| Compound | Space group | System | Theory | Result |
|---|---|---|---|---|
| Sr15CaGe16O48 | Fm-3m, #225 | - | r2SCANh | calculated band gap with spin-orbit coupling 2.03 eV; density 6.28 g/cm³; energy above competing phases 83 meV/atom |
| AgCd | Pm-3m, #221 | - | r2SCAN | density 9.78 g/cm³; energy above competing phases -3 meV/atom; cohesive energy 2.03 eV/atom; states at Fermi level 0.25 per eV per atom |
| Sr7ZnTa32O88 | P312 | - | HSE06 | calculated band gap 4.91 eV |
| Mg2ZrO4 | Imma, #74 | - | r2SCAN | volume 11.8 Å³/atom |
| Ti32BN40 | P1, #1 | treated as non-magnetic | r2SCAN | energy of formation -1.72 eV/atom |
| (111) L1₂-ordered Pt3Ag surface | - | - | r2SCAN | adsorption energy of C by r2SCAN 1.509 eV; adsorption energy of CH3 by r2SCAN 0.45 eV; adsorption energy of C less that of CH3 by r2SCAN 1.06 eV |
| Ba3MgTa2O9 | P-3m1 | - | an optimally tuned hybrid (PBE-based) | tuned share of exact exchange at short range 24.7 %; spread of the Wannier function that it's tuned on 1.53 Å² |
| YCuTe2 | P3m1, #156 | - | r2SCAN | energy of formation -1.06 eV/atom |
| (201) Th2MgGe2 surface | P4/mbm, #127 | - | r2SCAN | work function 3.50 eV |
| KCePd6Se8 | Pm-3, #200 | - | r2SCAN | shear modulus 26 GPa; Young's modulus 70 GPa |
| TlScZrSe5 | Cmcm, #63 | - | r2SCAN+rVV10 | net moment 0.00 μB/atom |
| Sc5AsS4 | Immm, #71 | - | r2SCAN+rVV10 | volume 18.1 Å³/atom |